crystal  symmetry  case  theory  V/N [Å^3/atom]
MgY2NiCd  Cmmm  -  optB86b-vdW  22.9
Hf3Nb2Cr3N8  Pm  +3% biaxial strain in the (100) plane  CHGNet 0.3.0 (machine-learned potential)  10.6
Cs2PNO6  Pm  ε_biax = -1% in the (100) plane  PBEsol  22.2
ZrNiGe2Si2  C2  -  PBE  16.2